First-principles data

| compound | symmetry | theory | remark | mixing energy relative to Zr and Hf in the P6/mmm structure [meV/atom] |
|---|---|---|---|---|
| Hf5Zr | P-6m2 | PBE | doubtful: it includes the strain energy of another functional's geometry | -10.88 |